First-principles data

When Lu4B6O15 [R3] is calculated with r²SCAN, the density is 4.78 g/cm³, the energy above competing phases is 133 meV/atom and the cohesive energy is 6.94 eV/atom.
We ran r²SCAN+rVV10 on Ta5SnAs4 [I41] and found that its volume is 17.9 Å³ per atom.
We ran DD-r²SCANH with spin-orbit coupling on defect chalcopyrite mercury thiogallate and found that its excess of the least direct gap over the band gap by DD-r2SCANH is 0.00 eV.
When orthorhombic Ga3Ge4P3 [Imm2, no. 44] is calculated with r²SCAN, the holes' distance to the next band at their edge is 0.21 eV, the electrons' least distance to the next band, among the states near their edge is 0.11 eV, the holes' least distance to the next band, among the states near their edge is 0.16 eV, the distance from the electrons' edge to the other spin's is 0.00 eV, the distance from the holes' edge to the other spin's is 0.00 eV and the mean mass of the heavier carrier is 0.23 mₑ.
We ran r²SCAN+rVV10 on orthorhombic LaLuAg2Te4 [Cmm2, no. 35] (remark: without LO-TO splitting) and found that its highest zone-center phonon is 152 cm⁻¹.
When orthorhombic ordered Ba0.5Ca0.5Ga2O4 [Imm2, no. 44] is calculated with r²SCAN, of the electrons alone, at long wavelengths, the refractive index is 1.822 and the birefringence is 0.043.
When C15 Laves phase BaPt2 is calculated with PBEsol with the coupling to phonons, the Sommerfeld coefficient γ is 4.80 mJ/(mol K²).
We ran r²SCAN on tetragonal BaPdSn3 [I4mm, no. 107] and found that its volume is 27.3 Å³ per atom.
Measurements on HBO2 (phase not stated) find a formation enthalpy of -794.25 kJ/mol (298.15 K). When monoclinic metaboric acid [Cc, no. 9] is calculated with r²SCAN+D4, the formation energy is -1.99 eV per atom.
When hexagonal CsLaO2 [P6_3/mmc, no. 194] is calculated with r²SCAN, the static dielectric constant is 20.2.
When tetragonal LaRhGe [I4_1md, no. 109] is calculated with r²SCAN, the density is 7.69 g/cm³, the energy above competing phases is 22 meV/atom, the cohesive energy is 5.38 eV/atom and the states at Fermi level is 0.55 per eV per atom.
We ran r²SCAN on orthorhombic Y3Co2Ge3 [Cmcm, no. 63] and found that its largest atomic moment is 1.32 μB, its magnetisation is 0.00 T, its size of the spin polarisation at Fermi level is 0.0 % and its lead of parallel spins over the best other order is -5 meV per magnetic atom.